PBE0@PBE predicts that a 2D sheet of GeP (+1% biaxial strain in its plane) has an ionization energy of 6.36 eV.
PBE+D3(BJ) gives a 2D sheet of ordered GaSe0.5S0.5 (remark: doubtful) an ionization energy of 5.88 eV.
RPBE predicts that a sheet of SnPt3S2Se6 has an ionization energy of 5.35 eV.
PBE predicts that a 2D sheet of GeSb2Te4 (remark: doubtful) has an ionization energy of 4.58 eV.
PBE+D3(BJ) gives a 2D sheet of Cu2Ga2SSe3 (remark: doubtful) an ionization energy of 5.20 eV.
PBEsol gives a sheet of CdI2 (-1.5% biaxial strain in its plane) an ionization energy of 6.15 eV.
HSE06@PBE gives a 2D sheet of HfSTe (+0.75% biaxial strain in its plane) (remark: doubtful) an ionization energy of 5.65 eV.
rSCAN predicts that a sheet of Sn3PbO4 (+1.6% uniaxial strain in its plane, at right angles to a shortest lattice vector) (remark: doubtful) has an ionization energy of 5.73 eV.